Simulation summary

We ran PET-OMAD-S (machine-learned potential) on BaSiGe (No. 38) and found that its energy of mixing from BaSi2 and BaGe2 in the P6/mmm structure is 20.00 meV/atom.